Computed values

r²SCAN gives an Ir atom occupying a Si lattice site in zinc-blende GeSi (modeled as ordered, charge state q = +1) an Ir self-force constant (same in all directions) of 17.1 eV/Å².